crystal	space group	case	method	remark	ρ₀λ product along a (constant mean free path approximation) [×10⁻¹⁶ Ω m²]	ρ₀λ product along c (constant mean free path approximation) [×10⁻¹⁶ Ω m²]	product of bulk resistivity and electron mean free path ρ0λ (constant λ, conductivity averaged over directions) [×10⁻¹⁶ Ω m²]
ZrCl	R-3m	r2SCAN structure	PBEsol	without dispersion, so weakly bound layers or chains may lie too far apart; the lattice has imaginary phonons at 295 K in one or more functionals	54.8	3090	81.4